First-principles data

With rev-vdW-DF2, we obtain for the reaction Cu(dmap)2* → Cu(dmap)* + dmap* on Al-terminated θ-CuAl2(001) precovered with 5.5 CH3 per nm² (1.83 nm² cell, dmap: 1-dimethylamino-2-propoxide) (remark: this method missed its lab check on clean surfaces' barriers; the surface itself rearranges; the layer rearranges into a higher form than its reference, and a lower one may exist) an activation energy from the adsorbed reactant of 0.18 eV and a transition-state energy relative to the gas-phase reactant of -3.45 eV.